DFT results

[HSE06] hafnium on the silicon site near the SiO2/Si3N4 interface, at a depth of 1.3 Å in amorphous SiO2 from interface 2, with 1 N and 3 O nearest neighbors (remark: one site in one model; shallow levels aren't counted): stable charge across the gap of amorphous Si3N4 = 0.00 e